Ge4Se3S (space group P-1), hydrogen-on-selenium substitution (H_Se), an ordered alloy, on the 2i site with 3 Ge neighbours at a mean 2.57 Å by DD-RSH-CAM => nearest-neighbour H–Ge distance, charge state +1 1.80 Å, Δr(H) from the lattice site, q = +1 0.97 Å, nearest-neighbour H–Ge distance, charge state -1 1.61 Å, Δr(H) from the lattice site, q = -1 1.37 Å